First-principles data

Task: estimate the PBE0-D3(BJ)/SMD//B3LYP-D4 with no outer waters result for the aqueous equilibrium [BiF4(H2O)]⁻ + F⁻ ⇌ [BiF5]²⁻ + H2O (remark: the same calculation in ωB97M-V/SMD missed its lab check; the method's mean absolute error on like measurements is 8.8 log units).
Answer: log10 of the complex formation constant at 25 °C 8.5

Q: What does HSE06 (relaxed in HSE06) give for oxygen vacancy in amorphous InGaZnO4 (cooling rate 270 K/ps) (168-atom sample no. 2, Fermi level at the conduction band minimum, against ½O2) (remark: a learned potential made the glass; not checked against measurements; corrected for the glass's own relaxation)?
A: The sum of the lowest formation energy and the long-range migration barrier, charge +2 is 3.64 eV.

Task: estimate the HISS result for an O vacancy with 2 added F near the a-SiO2/a-InGaZnO4 interface (model 2) (5.7 Å into the amorphous SiO2 from interface 1) (remark: one site in one model; shallow levels aren't counted).
Answer: charge state stable throughout the band gap of amorphous InGaZnO4 0.00 e

Task: estimate the harmonic transition-state theory on optB88-vdW//rev-vdW-DF2 result for the reaction TiBr4* + SiCl3* → TiBr3* + SiBrCl3* on Si/Ti-terminated C54-TiSi2(131) (axes a < b < c) (remark: the same calculation in rev-vdW-DF2 missed its lab check on barriers; close to its periodic image, so may depend on the cell's size; further bonds break past the saddle).
Answer: log10 of the forward rate constant in s⁻¹ at 200 °C, per site at unit coverages -2.7, log10 of the forward rate constant in s⁻¹ at 300 °C, per site at unit coverages 0.3, log10 of the forward rate constant in s⁻¹ at 400 °C, per site at unit coverages 2.3 and log₁₀(k_−1/s⁻¹), reverse step, per site with θ = 1 for each reacting adsorbate, T = 300 °C 13.1

Q: What does rev-vdW-DF2 on r²SCAN+rVV10 geometries give for the reaction Al-O + H2O → Al-OH + H-O of one molecule with one Al-O bond in amorphous HfAl2O5 (at one 1.73 Å bond picked for a low transition state and for a low product, with the attacked Al bonded to 4 O, and the leaving O to 3 Al at angles of 116° and 125° to the bond) (remark: not checked against measurements; a learned potential made the glass; the search is unsure in glasses with a metal)?
A: The energy of the pre-reaction complex relative to the gas-phase molecule and the bare glass is 0.27 eV.

Task: estimate the PBE0-D3(BJ)//ωB97X-D3(BJ) result for the gas-phase dissociative ionization e⁻ + MoCpMe2 → MoCpMe⁺ + CH3 + 2 e⁻ (remark: not checked against measurements; a ground state's spin is unsure).
Answer: thermochemical threshold Eth(0 K) 8.39 eV

Q: What does RPBE//rev-vdW-DF2 give for MoOI2* → MoOI* + I* on Mo(110) already carrying 10.7 × 10¹⁴ O adatoms/cm² (1.12 nm² cell) (remark: the layer rearranges into a higher form than its reference, and a lower one may exist; the layer has a lower arrangement that the search missed; the barrier may be too high, as the path starts above the reactants' lowest state; no saddle, and the path may rise further)?
A: The ΔE from the separately adsorbed products to the top of the proposed path is 2.50 eV.

Task: estimate the r²SCAN-D4//ωB97X-D3(BJ) result for the gas-phase dissociative ionization e⁻ + YO(OH) → Y(OH)⁺ + O + 2 e⁻ (remark: not checked against measurements).
Answer: thermochemical threshold Eth(0 K) 12.44 eV

Task: estimate the r²SCAN-D4/SMD//B3LYP-D4 with 12 explicit outer waters result for [Zn(NH3)3(H2O)3]²⁺ = [Zn(NH3)3(OH)]⁺ + 2 H2O + H⁺ (aqueous) (remark: the same calculation in ωB97M-V/SMD missed its lab check; the method's mean absolute error on like measurements is 2.6 log units).
Answer: acid dissociation constant (pKa) at 25 °C 6.6

Q: What does dielectric-dependent range-separated hybrid r²SCAN give for C interstitial inside the layer of free-standing monolayer 1T-HfS2 (remark: a further charge may be stable)?
A: The most stable charge state for EF at midgap is 0.00 e, the largest stable q (signed) is 2 e and the lowest thermodynamically stable charge state is -1 e.

Q: What does rev-vdW-DF2 give for an adlayer of NH2 on Ni(111) (0.85 nm² cell)?
A: The work function Φ at 4.7 nm⁻² is 3.52 eV, the Bader net charge per adsorbed species (mean) at 4.7/nm² is -0.37 e, the work function Φ at 7.1 nm⁻² is 3.23 eV, the Bader net charge per adsorbed species (mean) at 7.1/nm² is -0.41 e, the work function Φ at 8.3 nm⁻² is 3.19 eV and the Bader net charge per adsorbed species (mean) at 8.3/nm² is -0.42 e.

Task: estimate the ωB97M-V/SMD//B3LYP-D4 result for the aqueous-phase Ge–O bond-breaking reaction between HCl and GeH3-OH (3 further explicit waters, etchant at 1 mol/L, its parts already together, an alternative to the lowest path found, direct path with no adduct) (remark: this method missed its lab check).
Answer: ΔG‡ at 25 °C (maximum rise in G from the reactants or any prior minimum) 42.2 kJ mol⁻¹

Task: estimate the rev-vdW-DF2 result for MoI4 adsorbed on Si-terminated Mo5Si3(110) (remark: this method missed its lab check; some starts fell apart, so it may be short-lived).
Answer: adsorption energy E_ads (negative = bound) -3.69 eV and formation energy relative to Mo(s), HI(g) and H2(g) -4.63 eV

Task: estimate the r²SCAN + one-dimensional multiphonon theory with HSE06 coupling result for Zn-site Sn in zinc-blende ZnS (net spin 0 μB at charge +2 and 1 μB at charge +1) (remark: other routes probably dominate; such values missed their lab check badly, and real capture can be far faster).
Answer: direct nonradiative multiphonon hole capture cross section at room temperature, initial charge state +1 8.5e-22 cm²

Q: What does r²SCAN ΔSCF on r²SCAN+rVV10 geometries give for a surface Hf atom (bonded to 6 O, and to N of the adsorbate; 0.9 Å below the adsorbate-free surface's top heavy atom) beside the adsorbed product of the step O-H* + Hf(NEtMe)4 → O-Hf(NEtMe)3* + HNEtMe on monoclinic HfO2(001) hydroxylated to 7.6 bridged OH groups/nm² (coverage 0.95 per nm²) (remark: its lab check passed, but had no case like this; its calibration, in a metal, may not carry over; the product may have lower forms; less sure for a transition metal in a compound)?
A: The Hf 4f7/2 BE (vs. E_vac of the adsorbate-free surface, one-point calibration to experiment) is 21.35 eV.

Task: estimate the optB88-vdW//r²SCAN+rVV10 result for the reaction Ru(EtCp)2 → C14H17Ru* + H* (by C-H scission; Ru(EtCp)2 = bis(ethylcyclopentadienyl)ruthenium) at a full inhibitor layer of butanethiol (bound by BuSH → C4H9S* + ½ H2; 6.1 per nm²), less one molecule per cell, on Co(0001) (clean surface) (1.47 nm² cell) (remark: not checked against measurements; an unconfirmed saddle).
Answer: transition-state energy referenced to the reactants at infinite separation 0.81 eV, energy barrier with respect to the adsorbed state 1.57 eV and ΔE‡ shift of the TS level by the inhibitor (inhibited − uninhibited, best site on each) 1.26 eV

Task: estimate the CCSD(T)//ωB97X-D3(BJ) result for the gas-phase dissociative ionization e⁻ + TeEtF → TeEt + F⁺ + 2 e⁻ (remark: not checked against measurements).
Answer: thermochemical threshold Eth(0 K) 20.93 eV

Q: What does PBEsol give for the band of the Si-Si stretch of Si bonded to C, two Cl and Si (mixed with the symmetric Si-Cl stretch of Cl bonded to Si; motion of the slab's own bonds; one mode per cell) at the reacting site after the step Si-H* + Si(nPr)Cl3 → Si-Si(nPr)Cl2* + HCl on hydrogen-terminated silicon (100)-(2×1) with one hydrogen atom at each end of every dimer (1.2 nm² cell) (remark: not checked against measurements; the product may have lower forms)?
A: The integrated IR absorption intensity per cell, polarised along the surface normal is 0.3 km/mol.

Q: What does PBEsol give for polar Pca2₁ ZrO2 containing La on 6.25% of cation sites together with compensating O-site vacancies on 1.56% of O sites ((001) film at +2% biaxial strain, one quasi-random Zr30La2O63 cell, single domain, axis 1 the long one and 3 along the polarization as counted from fluorite) (remark: not checked against measurements)?
A: The elastic modulus C44 is 72 GPa, the elastic modulus C55 is 52 GPa and the elastic modulus C66 is 81 GPa.

Task: estimate the optB88-vdW//rev-vdW-DF2 result for Pt(MeCp)(CH3) adsorbed on Si-terminated PtSi(011) (axes b < a < c) (remark: the same calculation in rev-vdW-DF2 missed its lab check).
Answer: formation energy relative to Pt(s), CH4(g) and H2(g) 5.81 eV

Q: What does RPBE on r²SCAN+rVV10 geometries give for one Sn atom on free-standing monolayer 1H-MoSe2 with two Se vacancies, one in each face and as close as they can be (remark: the same calculation in r2SCAN+rVV10 missed its lab check)?
A: The adsorption energy at the most stable site, relative to the isolated atom (positive = bound) is 2.26 eV, the energy at the penetration transition state, referenced to the free atom is 0.48 eV, the most favourable site energy, adatom on the perfect sheet taken as zero is -1.67 eV and the energy relative to an adatom on the pristine sheet at the transition state for passing through is 1.06 eV.

Task: estimate the r²SCAN+rVV10 result for initially clean NiSi(010) (Pnma setting, b the shortest axis) after adsorption of 14.2 F/nm² (1.13 nm² cell) (remark: a rebuilt layer, which a real surface needn't reach; from a provisional projection; the starting surface has a lower form).
Answer: bond-averaged ICOHP before surface treatment for the surviving backbonds to Ni and Si of a surface Si atom to which the treatment attaches 1 F -2.22 eV and mean back-bond ICOHP after the modification step for surface silicon bearing 1 added F (intact bonds to nickel and silicon only) -2.42 eV

Task: estimate the RPBE on rescaled rev-vdW-DF2 geometries result for Ti in place of one N atom in the top plane of the N-terminated ε-TaN(10-11) surface (Ti relaxes off the site) (remark: the same calculation in rev-vdW-DF2 missed its lab check on pure metals; magnetic, but relaxed without spin).
Answer: substitution energy (Ti taken from solid Ti, N returned to gaseous NH3 minus 3/2 H2) 2.36 eV

Task: estimate the PBE0-D3(BJ) result for the gas-phase reaction BMe3(NH2Me) → BMe3 + MeNH2 (remark: this method missed its lab check).
Answer: reaction enthalpy for bond cleavage at 298 K 77.6 kJ mol⁻¹ and entropy of reaction, ΔS_rxn (T = 298 K, P = 1 bar) 187 J/(mol K)